Q: What does GGA-PBEsol give for a zinc-for-copper substitution (site 2 of 4) in tetragonal Ag3Cu4 (I4mm) (12.5% Zn)?
A: The density of states within about 0.4 eV of the Fermi level is 0.293 states/eV per atom.

Task: estimate the r2SCAN meta-GGA result for tetragonal HfAuAg (P4/mmm).
Answer: density of states within about 0.2 eV of the Fermi level 0.467 states/eV per atom

Task: estimate the r2SCAN meta-GGA result for monoclinic Hf5Zr3N4 (Cm).
Answer: density 10.68 g/cm³, mean distance to the nearest neighbour 2.257 Å, lattice constant a 11.25 Å, lattice constant b 6.496 Å, lattice constant c 5.201 Å and β of the conventional cell 90.04 °

Task: estimate the HSE06 hybrid DFT result for a neutral selenium vacancy (site 1 of 3) in monoclinic Ba2HfSe4 (P21/m) (28-atom cell).
Answer: calculated widest gap near the Fermi level 2.167 eV and calculated gap between filled and empty levels 0.833 eV

Task: estimate the GGA-PBEsol result for a neutral arsenic vacancy (site 1 of 5) in trigonal In5AlAs5Sb (P3m1) (36-atom cell, from the pure elements) (remark: doubtful).
Answer: defect formation energy 2.06 eV

Task: estimate the GGA-PBEsol result for a (10-11)-oriented surface of rhombohedral Ti2Au2C (R-3m) (5.2 Å film).
Answer: work function 3.95 eV

Task: estimate the r2SCAN meta-GGA result for Li4CuNCl2 (Immm) (remark: doubtful).
Answer: mean electron mass 0.46 m_e

Q: What does GGA-PBEsol give for tetragonal Ta2WTiC4 (I-4m2)?
A: The bulk modulus is 340 GPa.